An ordered monolayer of the phosphonic acid C10H6F17O3P (R-PO(OH)2 → RPO3H* + ½ H2, R = 1H,1H,2H,2H-perfluorodecyl) on (111) face of bare iridium (3.14 molecules/nm², 2 per cell) was studied in BEEF-vdW on rev-vdW-DF2 geometries (remark: not checked against measurements), where its work function of the bare surface equals 5.72 eV.
Within r2SCAN ΔSCF on r2SCAN+rVV10 geometries, an N atom (in C8H22HfN3; bonded to 2 C and Hf; one of 2 alike) of the adsorbed product of the step O-Hf(NEt2)3* + NH3 → O-Hf(NH2)(NEt2)2* + HNEt2 (earlier: Hf(NEt2)4 binds at O-H and loses NEt2 as HNEt2) on α-cristobalite SiO2(101) with 4.9 single silanols per nm² (coverage 0.61 per nm²) (remark: not checked against measurements; the product may have lower forms) is found to have a ΔBE(N 1s) relative to N bonded to 2 C and Hf in Hf(NEt2)4(g) of 0.15 eV and an initial-state part of the N 1s shift (relative to N bonded to 2 C and Hf in gaseous Hf(NEt2)4) of 0.57 eV.
the reaction H2* → 2 H* on Ru(0001) precovered with 1.9 Me-amd per nm² (1.59 nm² cell, Me-amd: N,N'-dimethylacetamidinate) was studied in harmonic transition-state theory on r2SCAN+rVV10//rev-vdW-DF2 (remark: the same calculation in rev-vdW-DF2 missed its lab check on clean surfaces' barriers), where its base-10 logarithm of the forward reaction rate constant in s⁻¹ at 200 °C equals 11.4, its base-10 logarithm of the forward reaction rate constant in s⁻¹ at 300 °C equals 11.7, its base-10 logarithm of the forward reaction rate constant in s⁻¹ at 400 °C equals 11.9, its log10 of the reverse rate constant in s⁻¹ at 300 °C, per site at unit coverages equals 8.5 and its log10 of the reactive uptake coefficient at 300 °C, excluding site blocking by the layer equals 0.0.
the reaction of HF with SiF3–OSiH3 (model compound for SiO2) that cleaves the Si–O linkage in aqueous solution (associative pathway, 6 additional explicit waters, etchant concentration 1 mol/L) was studied in PBE0-D3(BJ)/SMD//B3LYP-D4 (remark: this method missed its lab check; rough, as its top isn't a saddle), where its Δ‡G at 25 °C (greatest increase from the reactants or any preceding local minimum) equals 34.6 kJ/mol and its log10 of the per-bond transition state theory rate in s⁻¹ at 25 °C in 1 M etchant equals 6.7.
the aqueous half-reaction [Cu(C2H3O3)(H2O)4]⁺ + e⁻ ⇌ [Cu(C2H3O3)(H2O)] + 3 H2O (ligand, in any protonation state: glycolate) was studied in r2SCAN-D4/SMD//B3LYP-D4 with 12 explicit outer waters (remark: the method's mean absolute error on like measurements is 0.30 V), where its E⁰ vs. standard hydrogen electrode equals -0.14 V.
The reaction TiCl3* → TiCl2* + Cl* (further dissociation; following TiCl4 → TiCl3* + Cl*; the grafted Ti is bonded to four W of the surface) on clean (110) surface of W (1.13 nm² surface cell) was studied in RPBE//r2SCAN+rVV10 (remark: not checked against measurements; no saddle was found; the starting surface has a lower form), where its overall energy barrier (largest rise from any state to a later one) equals 0.18 eV.
Zn(Sn) in tetragonal rutile SnO2 (net spin moment: 2 μB for charge 0, 1 μB for charge -1) was studied in DD-r2SCAN + one-dimensional multiphonon theory with HSE06 coupling (remark: the same atoms are lower as another defect; the carrier changes its orbital on the way; from an extrapolated curve; near or past the s-wave limit, so it only shows fast capture; such values missed their lab check badly, and real capture can be far faster), where its direct multiphonon-emission cross section for valence-band hole capture at room temperature, q = -1 equals 1.4e-13 cm².
Within PBE0-D3(BJ)//ωB97X-D3(BJ), the homogeneous gas reaction in which WOF4 and Ga(CH3)3 swap ligands to yield WO(CH3)F3 and Ga(CH3)2F (remark: not checked against measurements) is found to have a ΔH_rxn at 298 K of 5.2 kJ/mol.
the reaction Cu(dmap)2* → Cu(dmap)* + dmap* on Al-terminated θ-CuAl2(001) precovered with 2.7 CH3CH(CH2)CH3 per nm² (1.83 nm² cell, dmap: 1-dimethylamino-2-propoxide) was studied in rev-vdW-DF2 (remark: the surface itself rearranges; the layer rearranges into a higher form than its reference, and a lower one may exist; the search may have missed a lower arrangement of the layer), where its Cu-O separation at the saddle point for the dissociating bond equals 2.57 Å, its ν_imag of the transition state (magnitude, slab frozen) equals 27 1/cm, its transition-state net Bader charge of the adsorbate equals -2.05 e and its ΔZPE‡ (forward) equals 0.00 eV.
the first intermediate in the aqueous cleavage of the Ge-O bond of Ge(OH)3-OSiH3 (a cluster model of SiGe's oxide) by HF (no further explicit waters, etchant at 1 mol/L, associative path; at this point: adduct) was studied in ωB97M-V/SMD//B3LYP-D4, where its Wiberg index of the scissile Ge–O bond to the leaving group equals 0.71, its intrinsic atomic orbital partial charge on the central germanium atom equals 1.80 e, its IAO atomic charge on the departing O atom equals -0.98 e and its Wiberg bond order of the new Ge–F bond equals 0.53.
A nearest-neighbor Hf(Zr)–F(O) pair in monoclinic ZrO2 (charge 0, spin 1/2, on the O site with 3 Zr at a mean 2.09 Å, about C1 symmetry, nucleus: Hf with 6 O at 2.04 to 2.24 Å and 1 F at 2.12 Å, part of the defect, 4.18 Å from the atom with the most spin) was studied in PBEsol on HSE06 geometries, where its site spin magnetisation (Voronoi-cell integration) equals 0.003 electrons.
Within HSE06 on r2SCAN geometries, an O atom (bonded to 4 Zn; 3.25 Å from the defect) at an O vacancy (charge 0; the missing O was bonded to 1 In and 3 Zn; nearest metals Zn at 1.8 Å, Zn at 1.9 Å, In at 2.2 Å, Zn at 2.8 Å and Zn at 3.4 Å) in amorphous In-Zn-O with In:Zn = 1:3 (remark: such values missed their lab check; a learned potential made the glass) is found to have a C_Q (e²qQ/h) of ¹⁷O of -1.59 MHz.
Within RPBE on rescaled r2SCAN geometries, Cl bound to the Ti vacancy in Al1 C1 Ti2 (P63/mmc) (Cl coordinated by 3 Ti, one Al displaced from its lattice site onto the Ti sublattice, vacancy formation energy included, Cl from HCl releasing H2, elemental Ti reference) (remark: not checked against measurements) is found to have a solution energy E_sol excluding zero-point energy of 2.83 eV and a solution energy with zero-point vibrational energy (ZPVE) evaluated at the r2SCAN level of 2.82 eV.
Within DFT-HSE06, a nearest-neighbor F(i)–Nb(Hf) pair in monoclinic HfO2 (P21/c) (charge -1, spin 1/2, about C1 symmetry, nucleus: Nb with 7 O at 2.02 to 2.35 Å and 1 F at 2.50 Å, part of the defect and with the most spin) (remark: not checked against measurements) is found to have a ⁹³Nb quadrupolar coupling constant (C_Q) of 81.1 MHz and a η_Q of 0.67.
substitutional N on an O site near the amorphous SiO2/amorphous InGaZnO4 interface (mixed Ga/In coordination (1 Ga, 2 In), 1.3 Å inside a-InGaZnO4 from interface 1) was studied in DFT-HSE06 (remark: one site in one model; a metastable level; not converged with the cell's size; this method missed its lab check), where its trap energy E_T − E_V for the +1/0 transition, with respect to the a-InGaZnO4 valence band equals 1.27 eV, its depth of the (+1/0) defect level below the conduction band edge of amorphous InGaZnO4 equals 1.36 eV, its trap energy E_T − E_V for the +1/0 transition, with respect to the a-SiO2 valence band equals 1.64 eV and its depth of the (+1/0) defect level below the conduction band edge of amorphous SiO2 equals 5.83 eV.
Within r2SCAN ΔSCF on r2SCAN+rVV10 geometries, an O atom (in O2Ru; bonded to Ru, and to 2 Si of the surface) of reacted RuO4 (split into ORu (on Si) and 3 × O (on Si)) on NH2/H-terminated Si(100)-(2×1) (one of each per dimer, all NH2 on the same side of the dimer row) (0.85 nm⁻² coverage) (remark: not checked against measurements; other products may be lower) is found to have a chemical shift ΔE_b of the oxygen 1s binding energy relative to oxygen bonded to ruthenium in RuO4 vapour of -3.62 eV, an initial-state contribution to the O 1s core-level shift relative to O bonded to Ru in gas-phase RuO4 of -2.20 eV and a final-state relaxation contribution to the O 1s chemical shift from oxygen bonded to ruthenium in the free RuO4 molecule of -1.42 eV.